DFT results

formula, system, theory, remark, result
one Li atom on free-standing monolayer 1T-PtSe2 with one Se vacancy in the upper face, at the transition state for passing through, r²SCAN+rVV10, -, E_def of the sheet 0.67 eV
one Ca atom on free-standing monolayer 1H-WS2 with a vacancy of one W and three of its S neighbours (cut from the upper face), at the transition state for passing through, r²SCAN+rVV10, -, E_def of the sheet 1.96 eV
one Ni atom on free-standing monolayer h-BN with a single B vacancy whose 3 rim atoms are replaced by O, at the transition state for passing through, r²SCAN+rVV10, an electronic state is unsure, E_def of the sheet 2.17 eV
one He atom on free-standing graphene with a six-atom hole (one ring), at the transition state for passing through, r²SCAN+rVV10, -, distortion energy of the sheet 0.00 eV; total magnetic moment 0.00 Bohr magnetons; size of the largest atomic moment that opposes the main one (in its PAW sphere) 0.59 μB; size of the largest atomic moment (in its PAW sphere) 0.59 μB
one Sn atom on free-standing monolayer 1H-WS2 with O in place of one S of the upper face, at the transition state for passing through, r²SCAN+rVV10, -, E_def of the sheet 8.64 eV
one He atom on free-standing monolayer 1H-MoS2 with one Mo vacancy, at the transition state for passing through, r²SCAN+rVV10, -, distortion energy of the sheet 0.48 eV; total magnetic moment 0.00 Bohr magnetons
single Sb atom on freestanding GaSe monolayer with one Se vacancy in the top Se layer, at the transition state for passing through, r²SCAN+rVV10, -, E_def of the sheet 4.81 eV
single Ru atom on freestanding pristine monolayer 1T-TiS₂, at the transition state for passing through, r²SCAN+rVV10, -, E_def of the sheet 3.95 eV
single B atom on a pristine freestanding h-BN monolayer, at the transition state for passing through, r²SCAN+rVV10, bonds of the sheet break open; changing places with one of the sheet's atoms may be far easier, distortion energy of the sheet 8.76 eV; total magnetic moment 1 Bohr magnetons
lone Ca atom on a substrate-free pristine 1H-TaS₂ single layer, at the transition state for passing through, rev-vdW-DF2, -, E_def of the sheet 5.96 eV
"one Pd atom on free-standing pristine monolayer h-BN, at 2% biaxial tension", at the transition state for passing through, r²SCAN+rVV10, -, E_def of the sheet 10.64 eV
"one Ta atom on suspended single-layer 1H-WSe₂ with two adjacent Se2 double vacancies, each an empty column", at the transition state for passing through, r²SCAN+rVV10, -, E_def of the sheet 3.12 eV
lone Ca atom on a substrate-free pristine 1H-WSe₂ single layer, at the transition state for passing through, r²SCAN+rVV10, -, E_def of the sheet 6.98 eV
"one Ni atom on free-standing monolayer 1H-MoS₂ with one S vacancy in the top face, under 6% biaxial tensile strain", at the transition state for passing through, r²SCAN+rVV10, -, E_def of the sheet 1.37 eV
lone W atom on a substrate-free pristine 1H-NbS₂ single layer, at the transition state for passing through, rev-vdW-DF2, -, E_def of the sheet 5.96 eV
one Ti atom on free-standing monolayer 1H-WSe2 with two neighbouring empty Se columns, at the transition state for passing through, r²SCAN+rVV10, -, E_def of the sheet 2.88 eV
lone Pd atom on a substrate-free pristine 1H-TaS₂ single layer, at the transition state for passing through, rev-vdW-DF2, -, E_def of the sheet 4.38 eV
single Co atom on freestanding GaS monolayer with one S vacancy in the top S layer, at the transition state for passing through, r²SCAN+rVV10, -, E_def of the sheet 0.93 eV
single Nb atom on suspended 1H-MoS₂ monolayer with a 21.8° 5-7 tilt grain boundary having Mo-Mo bonds, at the transition state for passing through, r²SCAN+rVV10, -, E_def of the sheet 2.40 eV
"one Rh atom on free-standing monolayer 1T-SnS2 with two S vacancies, one in each face and as close as they can be", at the transition state for passing through, r²SCAN+rVV10, -, E_def of the sheet 1.58 eV
one He atom on free-standing monolayer h-BN with a four-atom hole (one N and its three neighbours) whose 6 rim atoms are replaced by O, at the transition state for passing through, r²SCAN+rVV10, -, distortion energy of the sheet 0.00 eV; total magnetic moment 0.00 Bohr magnetons
single Ta atom on freestanding pristine monolayer 1T-HfSe₂, at the transition state for passing through, r²SCAN+rVV10, -, E_def of the sheet 4.96 eV
single Re atom on freestanding 1T-SnS₂ monolayer with two S vacancies at nearest sites on opposite faces, at the transition state for passing through, r²SCAN+rVV10, the top is a crossing of two electronic states, E_def of the sheet 3.05 eV
one Sn atom on free-standing monolayer 1H-WSe2 with a vacancy of one W and three of its Se neighbours (cut from the upper face), at the transition state for passing through, r²SCAN+rVV10, -, E_def of the sheet 1.91 eV
"Mn/1H-MoTe₂ free-standing monolayer with one Te2 double vacancy, both Te atoms of a column removed (one Mn atom)", at the transition state for passing through, r²SCAN+rVV10, -, E_def of the sheet 2.35 eV
"Na adatom on freestanding pristine 1H-MoS₂ monolayer, biaxially stretched by 4%", at the transition state for passing through, r²SCAN+rVV10, -, E_def of the sheet 5.18 eV
one Rh atom on free-standing pristine monolayer 1T-HfSe2, at the transition state for passing through, r²SCAN+rVV10, -, E_def of the sheet 2.27 eV
lone Au atom on a substrate-free pristine 1H-NbS₂ single layer, at the transition state for passing through, rev-vdW-DF2, -, E_def of the sheet 4.65 eV
one cobalt atom on an unsupported 1T-phase TiS₂ monolayer with one sulfur vacancy on the upper side, at the transition state for passing through, r²SCAN+rVV10, -, E_def of the sheet 0.78 eV
one Ti atom on free-standing monolayer h-BN with a single N vacancy, at the transition state for passing through, r²SCAN+rVV10, -, E_def of the sheet 6.79 eV
one Li atom on free-standing monolayer 1T-PtS2 with one S vacancy in the upper face, at the transition state for passing through, r²SCAN+rVV10, -, E_def of the sheet 1.04 eV
"lone Ti adatom on a suspended 1H-MoS₂ sheet, one layer thick, where the three S columns around one ring are vacant", at the transition state for passing through, r²SCAN+rVV10, -, E_def of the sheet 1.44 eV